Simulation summary

| Crystal | Case | Method | Remark | Result |
|---|---|---|---|---|
| clean silicon (001) surface with the 2×1 reconstruction | reaction AsH2C(CH3)3(g) → AsHC(CH3)3* + H* (dissociative adsorption) at facing atoms of two dimer rows (bare Si and bare Si), cell area 2.36 nm² | r2SCAN+rVV10 | a state with two lone dangling bonds may have a lower, spin-polarized form | change in the cell's outward dipole (with the products adsorbed, from the surface before the step) 0.39 e Å |
| amorphous SiO2 with 4.1 OH per nm² | etch step (*O)3SiF + HF(g) + iPrOH(g) → (*O)2SiF2 + *OH + CH3(CH(CH3)(OH))(g) (HF breaking the Si-O back bond, with iPrOH as the proton's relay), at the Si that starts bonded to F at 1.58, O at 1.60, O at 1.61 and O at 1.63 Å, whose 1.61 Å bond breaks, 1.45 nm² cell | r2SCAN+rVV10 | one patch of a glass that a learned potential made; one site of one small amorphous model; the reference surface relaxed to a lower form; the surface is metastable, as it has a lower form | dipole moment change Δμz per cell (z pointing out of the surface, after minus before the step, any volatile product removed) 0.16 e Å |
| bare (10-10)-oriented AlN substrate | etch step *NH + HCl(g) → Cl (on 1 Al) + *NH-H (HCl splitting its H-Cl bond; once the site has reacted with 1 HCl), cell area 0.93 nm² | r2SCAN+rVV10 | - | change in surface-normal dipole per cell with products adsorbed vs. the pre-reaction surface (outward positive) -0.20 e Å |
| a-Si3N4 (4.3 F nm⁻², 4.3 NH nm⁻²) | etch step (*N)3SiF + HCl(g) → (*N)2SiClF + *NH (HCl breaking the Si-N back bond), site: Si, initial bonds: F 1.58 Å, N 1.73 Å, N 1.77 Å, N 1.80 Å, bond broken: 1.77 Å, cell area: 1.16 nm² | r2SCAN+rVV10 | one patch of a glass that a learned potential made; one site of one small amorphous model; the saddle covers only a later part of the step; the surface is metastable, as it has a lower form | transition-state shift in the cell's outward dipole moment, referenced to the surface before the step -0.49 e Å; partial atomic charge (Hirshfeld) of the reacting N in the transition structure -0.23 e; partial atomic charge (Hirshfeld) of the reacting Si in the transition structure 0.52 e; partial atomic charge (Hirshfeld) of the reacting Cl in the transition structure -0.35 e; partial atomic charge (Hirshfeld) of the reacting H in the transition structure 0.09 e |